First-principles data

We ran DFT-HSE06 on a neutral Ga interstitial in SrLaGa2 (P-1) (32-atom cell, from the pure elements) (remark: doubtful: it includes the strain energy of another functional's geometry) and found that its E_f is 0.37 eV.
When Ag₅Pb₂O₆ (P3̄1m, no. 162) is calculated with DFT-r2SCAN, the mean density of states in a window of roughly ±0.4 eV centred on EF is 0.101 states/eV per atom.
We ran DFT-HSE06 on neutral interstitial O in Mg₂Cd₄S₃Se₃ (P3m1, no. 156) (periodic cell with 36 atoms) and found that its calculated largest gap near EF is 1.986 eV and its calculated energy of the lowest unoccupied state relative to the highest occupied state is 1.986 eV.
We ran DFT-r2SCAN on RuIrO4 (I41md) and found that its mean density of states in a window of roughly ±0.4 eV centred on EF is 0.456 states/eV per atom.
When the BaAgInP₂ (100) surface (C2/m, no. 12) (film thickness 12.9 Å) is calculated with DFT-PBEsol, the electron affinity χ is 3.38 eV.
When the Sr₂HfPbO₆ (010) surface (P2₁/c, no. 14) (film thickness 5.9 Å) is calculated with SevenNet-0+D3(BJ) (machine-learned potential), the surface energy is 1.17 J/m^2.
When Ca2HfTaN4 (P2/m) is calculated with DFT-HSE06, the mean density of states in a window of roughly ±0.4 eV centred on EF is 0.171 states/eV per atom.
We ran r²SCAN+D3(BJ) on a substitutional Sn impurity at the Ga site in In₃GaTeSe₃ (R3m, no. 160) (site fraction 1/4) (remark: doubtful) and found that its c-axis lattice parameter is 50.58 Å.